Calculated properties

crystal	functional	remark	thermochemical threshold energy at 0 K [eV]
the gas-phase dissociative electron attachment e⁻ + RhCl2(NH2) → RhCl(NH2) + Cl⁻	r2SCAN-D4//ωB97X-D3(BJ)	not checked against measurements; a ground state's spin is unsure	-0.38
gas-phase ion-pair formation e⁻ + PH2(OEt) → PH2⁻ + OEt⁺ (rearranged) + e⁻	PBE0-D3(BJ)//ωB97X-D3(BJ)	not checked against measurements	8.42
the gas-phase dissociative ionization e⁻ + HfH3Cl → HfH3⁺ + Cl + 2 e⁻	r2SCAN-D4//ωB97X-D3(BJ)	not checked against measurements	13.06
the gas-phase dissociative electron attachment e⁻ + SiH(NHtBu) → Si(NHtBu)⁻ + H	r2SCAN-D4//ωB97X-D3(BJ)	not checked against measurements; a ground state's spin is unsure	2.85